First-principles data

According to PET-OMAD-S (machine-learned potential), ordered Sn0.5Ge0.5C2 (P3m1) has a shear modulus (Hill average) of 45.62 GPa, a Young's modulus (Hill average) of 123.8 GPa, an elastic constant C11 of 293.8 GPa, an elastic constant C12 of 92.08 GPa, an elastic constant C13 of 78.16 GPa and an elastic constant C33 of 228.1 GPa. At the SevenNet-l3i5 (machine-learned potential) level, P2 Sc3 Se2 (C2/m) shows a shear modulus (Hill average) of 30.12 GPa, a Young's modulus (Hill average) of 77.42 GPa, a Poisson's ratio (Hill average) of 0.285, a longitudinal speed of sound in a polycrystal of 5.105 km/s, a transverse speed of sound in a polycrystal of 2.799 km/s and an elastic Debye temperature of 332.1 K. According to PET-MAD-S 1.6 (machine-learned potential), RaBe2AsP (Cmcm) has a shear modulus (Hill average) of 36.98 GPa, a Young's modulus (Hill average) of 90.75 GPa, a highest zone-centre vibration of the computed cell of 543.6 cm⁻¹, an energy of mixing from RaBe2P2 and RaBe2As2 in the I4/mmm structure of -4.554 meV/atom, a Poisson's ratio (Hill average) of 0.227 and a longitudinal speed of sound in a polycrystal of 4.258 km/s. According to PET-OMat-S (machine-learned potential), Mg1 Ni2 P2 (I4/mmm) has a shear modulus (Hill average) of 40.86 GPa, a Young's modulus (Hill average) of 111.3 GPa, an elastic constant C11 of 206.2 GPa, an elastic constant C12 of 73.34 GPa, an elastic constant C13 of 105.8 GPa and an elastic constant C33 of 243.5 GPa. At the SevenNet-l3i5 (machine-learned potential) level, Bi1 Ge1 Y1 (Cmcm) shows a shear modulus (Hill average) of 21.32 GPa, a Young's modulus (Hill average) of 57.20 GPa, a Poisson's ratio (Hill average) of 0.341, a longitudinal speed of sound in a polycrystal of 3.366 km/s, a transverse speed of sound in a polycrystal of 1.652 km/s and an elastic Debye temperature of 185.9 K. At the GFN1-xTB (tight binding) level, Al8As7Sb (P-4m2) shows a shear modulus (Hill average) of 26.17 GPa, a Young's modulus (Hill average) of 69.57 GPa, an elastic constant C11 of 110.1 GPa, an elastic constant C12 of 37.44 GPa, an elastic constant C13 of 57.07 GPa and an elastic constant C33 of 88.11 GPa. According to PET-OMat-S (machine-learned potential), KNaMg2As2 (P4mm) has a shear modulus (Hill average) of 14.67 GPa, a Young's modulus (Hill average) of 37.30 GPa, an elastic constant C11 of 66.57 GPa, an elastic constant C12 of 7.07 GPa, an elastic constant C13 of 16.75 GPa and an elastic constant C33 of 35.92 GPa. At the PBEsol level, C2 Ga1 Sb1 Sc4 (P-6m2) shows a shear modulus (Hill average) of 62.54 GPa, a Young's modulus (Hill average) of 155.3 GPa, an elastic constant C11 of 194.3 GPa, an elastic constant C12 of 69.30 GPa, an elastic constant C13 of 46.45 GPa and an elastic constant C33 of 189.0 GPa. Experiment gives O1 Sr1 (cubic, Fm-3m) a Young's modulus of 143 GPa (293 K, polycrystal average from single-crystal data) and a Poisson's ratio of 0.21 (polycrystal, 293 K). Experiment gives O1 Sr1 (rocksalt, Fm-3m) a shear modulus of 59 GPa. According to LDA, O1 Sr1 (P63/mmc) (initial space group P63/mmc) has a shear modulus (Hill average) of 26.58 GPa, a Young's modulus (Hill average) of 72.09 GPa, an energy relative to the rocksalt structure of 94.06 meV/atom and a Poisson's ratio (Hill average) of 0.356. According to SevenNet-0 (machine-learned potential), Zr3TaN (Pm-3m) has a shear modulus (Hill average) of 50.89 GPa, a Young's modulus (Hill average) of 136.9 GPa, an elastic constant C11 of 238.7 GPa, an elastic constant C12 of 101.1 GPa, an elastic constant C44 of 41.53 GPa and a Poisson's ratio (Hill average) of 0.345. At the PET-OMat-S (machine-learned potential) level, Al3 Ga1 Ge4 Pt4 (P-43m) shows a shear modulus (Hill average) of 23.95 GPa, a Young's modulus (Hill average) of 67.34 GPa, a highest zone-centre vibration of the computed cell of 270.6 cm⁻¹, an energy of mixing from PtGaGe and PtAlGe in the F-43m structure of -0.869 meV/atom, a Poisson's ratio (Hill average) of 0.406 and a longitudinal speed of sound in a polycrystal of 4.014 km/s. At the MACE-MPA-0 (machine-learned potential) level, Au1 In1 Li1 Y1 (F-43m) shows a shear modulus (Hill average) of 40.30 GPa, a Young's modulus (Hill average) of 103.7 GPa, an elastic constant C11 of 116.7 GPa, an elastic constant C12 of 63.51 GPa, an elastic constant C44 of 53.27 GPa and a Poisson's ratio (Hill average) of 0.287.